First-principles data

With PET-MAD-S 1.6 (machine-learned potential), we obtain for Hf2Nb3N5 in R-3m an elastic tensor component C44 of 159.6 GPa, a Poisson's ratio (Hill) of 0.301, an aggregate compressional wave velocity V_P of 5.962 km/s, an isotropic aggregate V_S of 3.183 km/s and an elastic Debye temperature θ_D of 473.1 K.
Calculations on Li4AsH in I41/a with PET-MAD-S 1.6 (machine-learned potential) yield an elastic tensor component C44 of 24.31 GPa, a Poisson's ratio (Hill) of 0.269, an aggregate compressional wave velocity V_P of 5.020 km/s, an isotropic aggregate V_S of 2.823 km/s and an elastic Debye temperature θ_D of 377.1 K.
Calculations on InTe in P63/mmc with PET-OMAD-S+D3(BJ) (machine-learned potential) yield an elastic tensor component C44 of 11.17 GPa and a Poisson's ratio (Hill) of 0.294.
With PET-OMat-S (machine-learned potential), we obtain for ordered ZnS0.6Te0.4 in I-4m2 an elastic tensor component C44 of 35.51 GPa, a Poisson's ratio (Hill) of 0.292, an aggregate compressional wave velocity V_P of 4.405 km/s, an isotropic aggregate V_S of 2.388 km/s and an elastic Debye temperature θ_D of 276.3 K.
Calculations on Pb3Si in R3m with MACE-MPA-0 (machine-learned potential) yield an elastic tensor component C44 of 4.40 GPa, a Poisson's ratio (Hill) of 0.420, an aggregate compressional wave velocity V_P of 2.372 km/s, an isotropic aggregate V_S of 0.880 km/s and an elastic Debye temperature θ_D of 90.22 K.
With SevenNet-l3i5 (machine-learned potential), we obtain for GaBAsSb in P3m1 (remark: doubtful: the cell is unstable against strain in DFT) an elastic tensor component C44 of 12.55 GPa.
With RPBE, we obtain for face-centered cubic Ti an elastic tensor component C44 of 60.21 GPa.
Calculations on LiPd2Sn in Fm-3m with rev-vdW-DF2 yield an elastic tensor component C44 of 56.79 GPa and a Poisson's ratio (Hill) of 0.406.
With PET-OMAD-S (machine-learned potential), we obtain for Nb2Ge3C5 in R3m an elastic tensor component C44 of 52.35 GPa, a Poisson's ratio (Hill) of 0.306, an aggregate compressional wave velocity V_P of 6.857 km/s, an isotropic aggregate V_S of 3.627 km/s and an elastic Debye temperature θ_D of 515.4 K.
Calculations on HfSnSi2O8 in I-4m2 with SevenNet-0 (machine-learned potential) yield an elastic tensor component C44 of 83.77 GPa, a Poisson's ratio (Hill) of 0.304, an aggregate compressional wave velocity V_P of 7.338 km/s, an isotropic aggregate V_S of 3.894 km/s and an elastic Debye temperature θ_D of 581.5 K.
Calculations on Y3Sc2InN6 in P3m1 with PET-OMat-S (machine-learned potential) yield an elastic tensor component C44 of 93.55 GPa, a Poisson's ratio (Hill) of 0.237, an aggregate compressional wave velocity V_P of 7.268 km/s, an isotropic aggregate V_S of 4.264 km/s and an elastic Debye temperature θ_D of 593.2 K.
With Stillinger-Weber (force field), we obtain for HgZn5Se3Te3 in P3m1 an elastic tensor component C44 of 22.49 GPa, a Poisson's ratio (Hill) of 0.330, an aggregate compressional wave velocity V_P of 4.131 km/s, an isotropic aggregate V_S of 2.081 km/s and an elastic Debye temperature θ_D of 233.9 K.
With PET-OMat-S+D3(BJ) (machine-learned potential), we obtain for InGa5As3Bi3 in P3m1 an elastic tensor component C44 of 19.79 GPa.
In experiments on unstrained CdS (P63mc), the longitudinal speed of sound is 4.5 km/s (single crystal, 300 K, piezoelectrically active mode) and the transverse speed of sound is 1.76 km/s. In experiments on unstrained CdS (hexagonal, P63mc), the Poisson's ratio is 0.38 (polycrystal, 293 K) and the Debye temperature is 215 K. In experiments on unstrained CdS (hexagonal, class 6mm, P63mc), the C44 is 15 GPa. Calculations on CdS in P63mc (on the lattice of CdSe) with Stillinger-Weber (force field) yield an elastic tensor component C44 of 33.64 GPa, a Poisson's ratio (Hill) of 0.182, an aggregate compressional wave velocity V_P of 4.625 km/s, an isotropic aggregate V_S of 2.885 km/s and an elastic Debye temperature θ_D of 312.9 K.
Calculations on CdZnSe2 in I-42d with Stillinger-Weber (force field) yield an elastic tensor component C44 of 36.94 GPa, a Poisson's ratio (Hill) of 0.285, an aggregate compressional wave velocity V_P of 4.249 km/s, an isotropic aggregate V_S of 2.329 km/s and an elastic Debye temperature θ_D of 264.0 K.
Calculations on TiWCu2 in P4/mmm with PET-OMat-S (machine-learned potential) yield an elastic tensor component C44 of 99.96 GPa, a Poisson's ratio (Hill) of 0.344, an aggregate compressional wave velocity V_P of 4.820 km/s, an isotropic aggregate V_S of 2.354 km/s and an elastic Debye temperature θ_D of 326.0 K.
With EAM (force field), we obtain for Ti2CoAl in P4/mmm (remark: doubtful: it relaxed to a cell whose proportions differ from the given one's by over 8%) an elastic tensor component C44 of 66.35 GPa, a Poisson's ratio (Hill) of 0.345, an aggregate compressional wave velocity V_P of 6.077 km/s, an isotropic aggregate V_S of 2.953 km/s and an elastic Debye temperature θ_D of 394.5 K.
With MACE-MPA-0 (machine-learned potential), we obtain for Cr3Mn3Zn2C2 in P4mm an elastic tensor component C44 of 79.09 GPa.
Calculations on KScSn2O6 in P4/mmm with CHGNet 0.3.0 (machine-learned potential) yield an elastic tensor component C44 of 3.61 GPa and a Poisson's ratio (Hill) of 0.403.
With DFT-LDA, we obtain for Na2Zn3Te4 in P-43m an elastic tensor component C44 of 6.34 GPa.
With SevenNet-0 (machine-learned potential), we obtain for Na2LiSbO4 in P-6m2 an elastic tensor component C44 of 29.45 GPa and a Poisson's ratio (Hill) of 0.392.
Calculations on Cd3SSeTe in P3m1 (with the lattice vectors of Hg3SSeTe) with GGA-PBE yield an elastic tensor component C44 of 12.99 GPa, a Poisson's ratio (Hill) of 0.327, an aggregate compressional wave velocity V_P of 3.353 km/s, an isotropic aggregate V_S of 1.700 km/s and an elastic Debye temperature θ_D of 179.6 K.
With PET-OMat-S (machine-learned potential), we obtain for In2GaN3 in P3m1 an elastic tensor component C44 of 53.46 GPa, a Poisson's ratio (Hill) of 0.290, a theoretical Vickers hardness (H_v, empirical model) of 9.577 GPa, an aggregate compressional wave velocity V_P of 5.766 km/s, an isotropic aggregate V_S of 3.136 km/s and an elastic Debye temperature θ_D of 425.7 K.
With DFT-LDA, we obtain for Cd2Bi2Te5 in P-3m1 an elastic tensor component C44 of 7.97 GPa and a Poisson's ratio (Hill) of 0.339.